| crystal | symmetry | system | theory | remark | electron effective mass [m_e] |
|---|---|---|---|---|---|
| Cs2LiScCl6 | Fm-3m | - | TPSS | doubtful | 2.82 |
| C12H16CdN2O8 | C2/m | at 1.5 GPa | r2SCAN+D3(BJ) | - | 1.92 |
| monoclinic BeAs2 | C2/c | - | revTPSS | - | 0.16 |
| monoclinic CaNaAuGeS4 | C2 | -4.5% biaxial strain in (010), no Poisson relaxation | DFT (PBEsol) | - | 0.51 |
| C16H11ClO | P1 | +0.5% biaxial strain in the (001) plane | rVV10 | doubtful | 6.19 |
| AcCd2BiO6 | R3 | -1.2% biaxial strain in the (0001) plane | MGGAC | - | 0.31 |
| trigonal Hf3SnS7Se | P3m1 | - | DFT (LDA) | - | 0.50 |
| orthorhombic AlBN2 | Pmm2 | pressure: 8 GPa | r2SCAN+rVV10 | - | 0.58 |
| double perovskite Sr2AlNbO6 | - | +3.6% uniaxial deformation along [111] | hybrid DFT (HSE06) | - | 0.88 |
| monoclinic PbZn4S2Te3 | Cm | lattice parameters set to CdZn4S2Te3 values | DFT (r2SCAN) | - | 0.49 |
| cubic SiCl4 | I-43m | - | rev-vdW-DF2 | - | 0.69 |
| cubic SiBr4 | I-43m | pressure: 1 GPa | r2SCAN+D3(BJ) | doubtful: two programs disagree under rev-vdW-DF2 | 1.08 |
| rhombohedral Rh4P4Se3S | R3 | - | SCAN | doubtful | 1.22 |
| As4N6O | Pnnm | on the lattice of P4N6O | hybrid DFT (HSE06) | - | 0.59 |
| orthorhombic CdSnZn2Te4 | Ama2 | - | DFT (r2SCAN) | - | 0.31 |
| monoclinic Hf4ZrS10 | C2/m | sheared by +4.5% between the [010] and [001] axes | rev-vdW-DF2 | doubtful | 0.52 |
| tetragonal KLiCrO4 | I-4 | +2% biaxial strain in (001), no Poisson relaxation | HSE03 | - | 3.92 |
| vacancy-ordered double perovskite Rb2SeBr6 | - | pressure: 8 GPa | DFT (PBEsol) | - | 0.20 |
| trigonal CsHgTlCl6 | P312 | +1% uniaxial deformation along [11-20] | DFT (r2SCAN) | - | 1.02 |
| fergusonite LuNbO4 | C2/c | -2% uniaxial strain along [010] | hybrid DFT (HSE06) | doubtful | 1.44 |
| monoclinic Pb2BiNbO6 | C2/m | - | DFT (PBEsol) | - | 0.44 |
| trigonal Bi2S2ICl | P3m1 | - | DFT (LDA) | - | 0.48 |
| C2H7N3O2 | P-1 | at 1 GPa | MS1 | - | 3.18 |
| trigonal Ca2HgO3 | P-3m1 | - | WC | - | 0.35 |